At the HISS level, a (100)-oriented Na2LiPSe4 surface in I-4, No. 82 (3.6 Å film) shows an ionization potential of 6.44 eV.